Computed values

According to r2SCAN+U, Rb$_2$VF$_5$ (P4/mmm) has a density ρ of 3.46 g/cm^3 and an energy above the lowest-energy combination of other phases of -19 meV per atom. At the r2SCAN+rVV10 level, alpha-BBO shows a magnetic moment of 0.0 Bohr magnetons per atom.